Simulation summary

mitrofanovite Pt₃Te₄ | DFT-PBEsol | density of states within about 0.4 eV of the Fermi level 0.335 states/eV per atom
Re₃SnS₄Te₄ (space group R3m), Sn(Te)⁰ defect (next to 2 Re and 1 Sn), 24-atom supercell | DFT (r2SCAN) | density of states within about 0.4 eV of the Fermi level 0.397 states/eV per atom
La₈SbP₃Te₄ (space group R3̄m) | DFT (LDA) | density of states within about 0.4 eV of the Fermi level 0.393 states/eV per atom
YbCuSb (space group P6₃/mmc), Pd(Cu) defect, 1/8 substitution | DFT (r2SCAN) (remark: doubtful: the average over energy may be far from the value at the Fermi level itself, and can even change the other way) | density of states within about 0.4 eV of the Fermi level 4.980 states/eV per atom